DFT results

According to HISS, interstitial H in a-InGaZnO4 cooled at a rate of 270 K ps⁻¹ (site-averaged) (remark: a learned potential made the glass; not checked against measurements; only 14 of 32 sites gave a value; in r2SCAN it would probably ionise first at some sites; a larger cell would probably lower r2SCAN's barrier at some sites) has an Ea,min of the single hop from H on metal to hydroxyl, q = -1 of 1.32 eV.